First-principles data

HSE06 on r2SCAN geometries predicts that an O atom (bonded to 2 In and 2 Zn at 1.96 to 2.15 Å) in non-crystalline In-Zn oxide of metal composition In:Zn = 1:3 (quenched, defect-free, sample ID 3) (remark: such values missed their lab check; a learned potential made the glass) has a nuclear quadrupole coupling constant C_Q of ¹⁷O of 2.25 MHz.

r²SCAN predicts that an O atom (bonded to 4 In; 3.25 Å from the defect) at an O vacancy (charge +2; the missing O was bonded to 4 In; nearest metals In at 2.0 Å, In at 2.1 Å, In at 2.3 Å, In at 2.6 Å and In at 3.4 Å) in non-crystalline In-Zn oxide of metal composition In:Zn = 2:1 (remark: such values missed their lab check; a learned potential made the glass) has a nuclear quadrupole coupling constant C_Q of ¹⁷O of -1.98 MHz and an asymmetry parameter of the nuclear quadrupole interaction of 0.83.

r2SCAN with semicore states gives an O atom (bonded to 1 In, 1 Ga and 1 Zn at 1.86 to 2.16 Å) in a-InGaZnO (In:Ga:Zn = 3:2:1) (quenched, defect-free, sample ID 1) (remark: such values missed their lab check; a learned potential made the glass; the sign means little, as η is near 1) a nuclear quadrupole coupling constant C_Q of ¹⁷O of 3.44 MHz.

LAK on r2SCAN geometries predicts that an O atom (bonded to 2 In and 1 Ga at 1.81 to 2.29 Å) in InGaZnO$_4$ in the amorphous phase (quenched, defect-free, sample ID 3) (remark: such values missed their lab check; a learned potential made the glass) has a nuclear quadrupole coupling constant C_Q of ¹⁷O of 4.21 MHz.

HSE06 on r2SCAN geometries gives an O atom (bonded to 3 In and 1 Zn; 3.26 Å from the defect) at an O vacancy holding one H (charge +1; as H on metal; the missing O was bonded to 3 In and 1 Zn; nearest metals Zn at 1.9 Å, In at 2.2 Å, In at 2.4 Å, In at 2.6 Å and In at 3.5 Å) in a-InGaZnO (In:Ga:Zn = 2:1:1) (remark: such values missed their lab check; a learned potential made the glass) a nuclear quadrupole coupling constant C_Q of ¹⁷O of -3.39 MHz.

r²SCAN predicts that an O atom (neighbours Zn at 1.88 Å (which has 4 O), Zn at 1.92 Å (4 O), In at 2.11 Å (6 O); 3.79 Å from the defect) at an O vacancy holding one H (charge -1; as H on metal; the missing O was bonded to 2 In and 2 Zn; nearest metals Zn at 1.9 Å, In at 2.1 Å, In at 2.1 Å, Zn at 2.5 Å and In at 3.2 Å) in a-InGaZnO (In:Ga:Zn = 5:1:6) (remark: such values missed their lab check; a learned potential made the glass; it may ionize in a larger cell; metals trap two of the electrons, and in HSE06 such forms are almost never as stable as charge +1) has a nuclear quadrupole coupling constant C_Q of ¹⁷O of 3.93 MHz and an asymmetry parameter of the nuclear quadrupole interaction of 0.14.

HSE06 on r2SCAN geometries predicts that an O atom (bonded to 2 Ga and 2 Zn; 2.89 Å from the defect) at interstitial H (charge -1; as H on metal; nearest metals Zn at 1.7 Å, In at 1.9 Å, Zn at 3.2 Å, Ga at 3.3 Å and Ga at 3.3 Å) in a-InGaZnO (In:Ga:Zn = 1:1:2) (remark: such values missed their lab check; a learned potential made the glass; usually not the lowest form at this charge) has a nuclear quadrupole coupling constant C_Q of ¹⁷O of 3.56 MHz.

LAK on r2SCAN geometries predicts that an O atom (bonded to 1 In and 3 Zn; 3.46 Å from the defect) at an O vacancy (charge +2; the missing O was bonded to 3 In and 2 Zn; nearest metals In at 2.5 Å, In at 2.5 Å, Zn at 2.5 Å, In at 2.6 Å and Zn at 2.7 Å) in non-crystalline In-Zn oxide of metal composition In:Zn = 1:5 (remark: such values missed their lab check; a learned potential made the glass) has a nuclear quadrupole coupling constant C_Q of ¹⁷O of -1.75 MHz.

r²SCAN gives an O atom (bonded to 3 In and 1 Zn; 2.56 Å from the defect) at an O vacancy holding one H (charge -1; as H on metal; the missing O was bonded to 3 In and 1 Zn; nearest metals In at 1.9 Å, In at 2.2 Å, In at 2.2 Å, In at 2.4 Å and Zn at 2.9 Å) in amorphous In-Ga-Zn oxide (In:Ga:Zn = 4:2:3) (remark: such values missed their lab check; a learned potential made the glass; it may ionize in a larger cell; metals trap two of the electrons, and in HSE06 such forms are almost never as stable as charge +1; the sign means little, as η is near 1) a nuclear quadrupole coupling constant C_Q of ¹⁷O of -3.10 MHz and an asymmetry parameter of the nuclear quadrupole interaction of 0.91.

r²SCAN predicts that an O atom (bonded to 3 In and 1 Ga at 1.89 to 2.37 Å) in a-InGaZnO (In:Ga:Zn = 3:1:2) (quenched, defect-free, sample ID 2) (remark: such values missed their lab check; a learned potential made the glass; the sign means little, as η is near 1) has a nuclear quadrupole coupling constant C_Q of ¹⁷O of 2.38 MHz and an asymmetry parameter of the nuclear quadrupole interaction of 0.97.

LAK on r2SCAN geometries predicts that an O atom (bonded to 3 In; 3.64 Å from the defect) at an O vacancy holding one H (charge +1; as H on metal; the missing O was bonded to 4 In; nearest metals In at 2.0 Å, In at 2.2 Å, In at 2.8 Å, In at 3.0 Å and In at 3.6 Å) in non-crystalline In-Zn oxide of metal composition In:Zn = 5:1 (remark: such values missed their lab check; a learned potential made the glass) has a nuclear quadrupole coupling constant C_Q of ¹⁷O of 3.34 MHz.

r²SCAN predicts that an O atom (bonded to 1 In, 1 Ga and 2 Zn; 2.81 Å from the defect) at an O vacancy holding one H (charge -1; as H on metal; the missing O was bonded to 2 In, 1 Ga and 1 Zn; nearest metals In at 1.8 Å, In at 1.9 Å, In at 2.7 Å, In at 3.3 Å and Ga at 3.6 Å) in a-InGaZnO (In:Ga:Zn = 5:1:3) (remark: such values missed their lab check; a learned potential made the glass; it may ionize in a larger cell; metals trap two of the electrons, and in HSE06 such forms are almost never as stable as charge +1; the sign means little, as η is near 1) has a nuclear quadrupole coupling constant C_Q of ¹⁷O of -2.24 MHz and an asymmetry parameter of the nuclear quadrupole interaction of 0.96.

HSE06 on r2SCAN geometries gives an O atom (bonded to 4 In; 4.00 Å from the defect) at interstitial H (charge -1; as a hydroxyl; nearest metals Zn at 2.4 Å, In at 2.7 Å, In at 2.8 Å, Ga at 2.9 Å and In at 3.1 Å) in amorphous In-Ga-Zn oxide (In:Ga:Zn = 2:2:1) (remark: such values missed their lab check; a learned potential made the glass; metals trap two of the electrons, and in HSE06 such forms are almost never as stable as charge +1) a nuclear quadrupole coupling constant C_Q of ¹⁷O of 2.51 MHz.

r²SCAN predicts that an O atom (bonded to 1 Ga and 2 Zn at 1.78 to 1.91 Å) in amorphous Ga-Zn oxide (Ga:Zn = 1:5) (defect-free, quenched sample 1) (remark: such values missed their lab check; a learned potential made the glass) has a nuclear quadrupole coupling constant C_Q of ¹⁷O of 4.41 MHz and an asymmetry parameter of the nuclear quadrupole interaction of 0.89.

r²SCAN gives an O atom (bonded to 3 In and 1 Zn; 3.58 Å from the defect) at interstitial H (charge +1; as a hydroxyl; nearest metals Zn at 2.3 Å, Zn at 2.3 Å, Zn at 2.7 Å, Zn at 2.7 Å and Ga at 2.8 Å) in a-InGaZnO (In:Ga:Zn = 2:1:3) (remark: such values missed their lab check; a learned potential made the glass) a nuclear quadrupole coupling constant C_Q of ¹⁷O of 1.45 MHz and an asymmetry parameter of the nuclear quadrupole interaction of 0.87.

r²SCAN gives an O atom (bonded to 2 Ga and 1 Zn; 2.77 Å from the defect) (the higher in coupling of 2 such) at an O vacancy holding one H (charge -1; as H on metal; the missing O was bonded to 1 In, 1 Ga and 1 Zn; nearest metals Ga at 1.7 Å, In at 2.1 Å, Zn at 2.5 Å, Ga at 2.9 Å and Ga at 3.1 Å) in a-InGaZnO (In:Ga:Zn = 1:2:1) (remark: such values missed their lab check; a learned potential made the glass; it may ionize in a larger cell; metals trap two of the electrons, and in HSE06 such forms are almost never as stable as charge +1) a nuclear quadrupole coupling constant C_Q of ¹⁷O of 3.75 MHz and an asymmetry parameter of the nuclear quadrupole interaction of 0.42.